Computed values

AuHfIn (space group No. 216), n-type carriers by r2SCAN with spin–orbit coupling (remark: The undoped crystal's own electrons and holes change the coefficient by 10 μV/K or more up to 10¹⁹ per cm³ at 600 K and up to 10²⁰ at 900 K, and the second set's often at heavier doping and lower temperature too. Those values hang on the gap, and on giving electrons and holes the same relaxation time. HSE06 gives these bands a gap of 0.51 eV) => maximum S²σ/τ at 300 K 11 ×10¹⁰ W/(m K² s), maximum S²σ/τ at 600 K 29 ×10¹⁰ W/(m K² s), maximum S²σ/τ at 900 K 52 ×10¹⁰ W/(m K² s)
InP3Sr3 (space group No. 62), n-type carriers by r2SCAN with spin–orbit coupling => maximum S²σ/τ at 300 K 6.1 ×10¹⁰ W/(m K² s), maximum S²σ/τ at 600 K 18 ×10¹⁰ W/(m K² s), maximum S²σ/τ at 900 K 28 ×10¹⁰ W/(m K² s)